According to DFT-LDA, the (110) surface of ZnAu2Hf (No. 225) (film 6.9 angstroms in thickness) has a surface energy per unit area of 2.00 J/m². According to DFT (PBEsol), LuOF (No. 166) has an effective mass of electrons of 0.40 m_e. According to MACE-MPA-0 (machine-learned potential), TaRuSi (P21/m) has a formation enthalpy of -0.65 eV/atom. At the hybrid DFT (HSE06) level, the (10-10) surface of Ga2Ni3Sc (No. 194) (film 3.5 angstroms in thickness) shows an E_vac − E_F of 4.33 eV. At the DFT (r2SCAN) level, the V_Ga^0 defect (site 3 of 3) in ordered In0.5Ga0.375Al0.125Se (No. 111) (32-atom supercell) shows an average outward displacement of the defect's nearest neighbors of 0.120 Å and a maximum host-atom displacement of 0.198 Å. According to PET-MAD-S 1.6 (machine-learned potential), the Cd_Sn defect in SnAg2Au (No. 123) (on 1 of 8 sublattice sites) has an energy of substitution of -0.40 eV. According to DD-r2SCANH, the Se_S defect in ordered Mg0.75Cd0.25S (No. 215) (on 1 of 16 sublattice sites) has a computed largest energy gap near the Fermi level of 4.583 eV and a computed energy separation between the highest filled and lowest empty states of 4.583 eV. At the hybrid DFT (HSE06) level, the W_Ni defect in γ-Ni2SiO4 (25% W substitution) shows a computed largest energy gap near the Fermi level of 1.286 eV, a computed energy separation between the highest filled and lowest empty states of 0.000 eV, a total magnetic moment per cell of 8 Bohr magnetons and a highest spin moment of any atom of 2.226 Bohr magnetons.